First-principles data

β-Ga₂O₃, Bi on the Ga site (Bi(Ga)), charge-neutral defects at octahedral gallium sites, mean over crystal directions / r2SCAN + T-matrix and Boltzmann transport (remark: this method missed its lab check) / lattice thermal conductivity at 300 K (1e17 defects/cm³) 18.7 W/(m K) / lattice thermal conductivity at 300 K (1e18 defects/cm³) 18.5 W/(m K) / lattice thermal conductivity at 300 K (1e19 defects/cm³) 17.1 W/(m K) / lattice thermal conductivity at 300 K (1e20 defects/cm³) 12.0 W/(m K) / lattice thermal conductivity at 300 K (1e21 defects/cm³) 5.44 W/(m K)
cubic diamond (C), interstitial Cu atom (Cuᵢ), charge state -2, 1 unpaired electron, free-carrier scattering neglected, defect concentration 1 × 10²⁰ cm⁻³ / PBEsol (partly with r2SCAN force constants) + T-matrix and Boltzmann transport (remark: the same calculation in r2SCAN missed its lab check on dopants that give free carriers; leaves out scattering by the defect's spin or reorientation; from a small supercell, whose images affect the defect strongly) / lattice thermal conductivity at 300 K (free paths limited by boundaries to 20 nm) 55.7 W/(m K) / lattice thermal conductivity at 300 K (free paths limited by boundaries to 100 nm) 124 W/(m K) / lattice thermal conductivity at 300 K (free paths limited by boundaries to 1000 nm) 200 W/(m K)
wurtzite InN, Y on the In site (Y(In)), defect charge q = 0, n_def = 1 × 10^20 cm^-3, orientation-averaged / PBEsol (partly with r2SCAN force constants) + T-matrix and Boltzmann transport (remark: the same calculation in r2SCAN missed its lab check; the host's gap nearly or wholly closes in this functional) / lattice thermal conductivity at 300 K (with only the defect's mass change) 98.3 W/(m K) / lattice thermal conductivity at 300 K (with only the defect's force-constant change) 91.3 W/(m K)
ZnInGaO₄ in #160, Pb on the In site (Pb(In)), orientationally averaged, ordered configuration, 1×10²⁰ cm⁻³ defects in the +1 charge state, without scattering by free carriers / HSE06 (partly with r2SCAN force constants) + T-matrix and Boltzmann transport (remark: the same calculation in r2SCAN missed its lab check on dopants that give free carriers; the real, disordered material conducts heat much less well) / lattice thermal conductivity at 300 K (with only the defect's mass change) 21.6 W/(m K)
zinc-blende ZnSe in F-43m, P on Zn's site, charge +1, no free-carrier scattering, 1e20 defects/cm³ / HSE06 (partly with r2SCAN force constants) + T-matrix and Boltzmann transport (remark: the same calculation in r2SCAN missed its lab check on dopants that give free carriers; from a small supercell, whose images affect the defect strongly; rough, as an atom is too loosely held to be harmonic) / lattice thermal conductivity at 300 K (with only the defect's mass change) 16.5 W/(m K)
GaSb-I, vacant Ga lattice site, q = -3, defect density 1×10²⁰ cm⁻³, without phonon-carrier scattering / r2SCAN + T-matrix and Boltzmann transport (remark: this method missed its lab check on dopants that give free carriers; the defect's scattering is probably a little low; a lower structure may have been missed; this charge state may not be the stable one) / lattice thermal conductivity at 300 K (free paths limited by boundaries to 20 nm) 2.98 W/(m K) / lattice thermal conductivity at 300 K (free paths limited by boundaries to 100 nm) 5.07 W/(m K) / lattice thermal conductivity at 300 K (free paths limited by boundaries to 1000 nm) 8.25 W/(m K)
hexagonal GaN, interstitial Ta atom (Taᵢ), defects of charge +3 at 1×10²⁰ cm⁻³, no scattering by free electrons or holes, mean over crystal directions / PBEsol (partly with r2SCAN force constants) + T-matrix and Boltzmann transport (remark: the same calculation in r2SCAN missed its lab check on dopants that give free carriers; the defect's scattering is probably a little low; rough, as a distortion around the defect is nearly unstable) / lattice thermal conductivity at 300 K (with only the defect's force-constant change, as if it had no mass) 44.3 W/(m K)
zinc-blende GeSi in F-43m, interstitial Au, ordered model, charge +1, no free-carrier scattering, 1e20 defects/cm³ / HSE06 (partly with r2SCAN force constants) + T-matrix and Boltzmann transport (remark: the same calculation in r2SCAN missed its lab check on dopants that give free carriers; may not be converged in the phonon mesh; the real, disordered material conducts heat much less well; rough, as an atom is too loosely held to be harmonic) / lattice thermal conductivity at 300 K (free paths limited by boundaries to 20 nm) 6.99 W/(m K) / lattice thermal conductivity at 300 K (free paths limited by boundaries to 100 nm) 12.4 W/(m K) / lattice thermal conductivity at 300 K (free paths limited by boundaries to 1000 nm) 18.0 W/(m K)
β-Si₃N₄, Rh on the Si site (Rh(Si)), charge state +1, free-carrier scattering neglected, directionally averaged / HSE06 (partly with r2SCAN force constants) + T-matrix and Boltzmann transport (remark: the same calculation in r2SCAN missed its lab check on dopants that give free carriers; the defect's scattering is probably a little low; may not be converged in the phonon mesh; this method makes the pure crystal's conductivity far too high) / lattice thermal conductivity at 300 K (1e17 defects/cm³) 203 W/(m K) / lattice thermal conductivity at 300 K (1e18 defects/cm³) 193 W/(m K) / lattice thermal conductivity at 300 K (1e19 defects/cm³) 142 W/(m K) / lattice thermal conductivity at 300 K (1e20 defects/cm³) 62.4 W/(m K)
zinc-blende GaAs, interstitial Zn atom (Znᵢ), charge state +1, 1 unpaired electron, free-carrier scattering neglected, defect concentration 1 × 10²⁰ cm⁻³ / HSE06 (partly with r2SCAN force constants) + T-matrix and Boltzmann transport (remark: the same calculation in r2SCAN missed its lab check on dopants that give free carriers; the defect's scattering is probably a little low; leaves out scattering by the defect's spin or reorientation; from a small supercell, whose images affect the defect strongly) / lattice thermal conductivity at 300 K (free paths limited by boundaries to 20 nm) 5.70 W/(m K) / lattice thermal conductivity at 300 K (free paths limited by boundaries to 100 nm) 11.0 W/(m K) / lattice thermal conductivity at 300 K (free paths limited by boundaries to 1000 nm) 18.8 W/(m K)
3C-SiC in #216, Na on the C site (Na(C)), 1E20 defects/cm3, defect charge +2 e, 1 unpaired e⁻, Na relaxed away from the ideal site, free-carrier scattering not included / HSE06 (partly with r2SCAN force constants) + T-matrix and Boltzmann transport (remark: the same calculation in r2SCAN missed its lab check on dopants that give free carriers; leaves out scattering by the defect's spin or reorientation; from a small supercell, whose images affect the defect strongly; rough, as an atom is too loosely held to be harmonic) / lattice thermal conductivity at 300 K (with only the defect's mass change) 492 W/(m K)
zinc-blende InAs in #216, Gd on the In site (Gd(In)), neutral, defect concentration 1 × 10²⁰ cm⁻³ / PBEsol (partly with r2SCAN force constants) + T-matrix and Boltzmann transport (remark: the same calculation in r2SCAN missed its lab check; the host's gap nearly or wholly closes in this functional) / lattice thermal conductivity at 300 K (with only the defect's mass change) 18.7 W/(m K) / lattice thermal conductivity at 300 K (with only the defect's force-constant change) 10.9 W/(m K)
bixbyite In₂O₃ in #206, Cr on the In site (Cr(In)), indium site of point symmetry C2, charge-neutral, total spin moment 3 μ_B per defect / PBEsol (partly with r2SCAN force constants) + T-matrix and Boltzmann transport (remark: the same calculation in r2SCAN missed its lab check; leaves out scattering by the defect's spin or reorientation; sensitive to a small gap between the defect's levels) / lattice thermal conductivity at 300 K (1e17 defects/cm³) 12.8 W/(m K) / lattice thermal conductivity at 300 K (1e18 defects/cm³) 12.8 W/(m K) / lattice thermal conductivity at 300 K (1e19 defects/cm³) 12.7 W/(m K) / lattice thermal conductivity at 300 K (1e20 defects/cm³) 12.2 W/(m K) / lattice thermal conductivity at 300 K (1e21 defects/cm³) 9.63 W/(m K)
3C-GaP, interstitial C atom (Cᵢ), charge state +1, 1 unpaired electron, free-carrier scattering neglected, defect concentration 1 × 10²⁰ cm⁻³ / PBEsol (partly with r2SCAN force constants) + T-matrix and Boltzmann transport (remark: the same calculation in r2SCAN missed its lab check on dopants that give free carriers; the defect's scattering is probably a little low; leaves out scattering by the defect's spin or reorientation; from a small supercell, whose images affect the defect strongly) / lattice thermal conductivity at 300 K (with only the defect's force-constant change, as if it had no mass) 32.0 W/(m K)
cubic AlAs, B on the As site (B(As)), neutral defect with 2 unpaired electrons, concentration 1 × 10²⁰ cm⁻³ / PBEsol (partly with r2SCAN force constants) + T-matrix and Boltzmann transport (remark: the same calculation in r2SCAN missed its lab check; leaves out scattering by the defect's spin or reorientation; rough, as its electronic state depends on the k-points; sensitive to a small gap between the defect's levels) / lattice thermal conductivity at 300 K (free paths limited by boundaries to 20 nm) 5.43 W/(m K) / lattice thermal conductivity at 300 K (free paths limited by boundaries to 100 nm) 9.89 W/(m K) / lattice thermal conductivity at 300 K (free paths limited by boundaries to 1000 nm) 16.6 W/(m K)
rutile SnO2 in P42/mnm, Co on Sn's site, neutral, 1 unpaired electron, 1e20 defects/cm³ / HSE06 (partly with r2SCAN force constants) + T-matrix and Boltzmann transport (remark: the same calculation in r2SCAN missed its lab check; leaves out scattering by the defect's spin or reorientation) / lattice thermal conductivity at 300 K (perpendicular to c) 35.1 W/(m K) / lattice thermal conductivity at 300 K (along c) 50.1 W/(m K)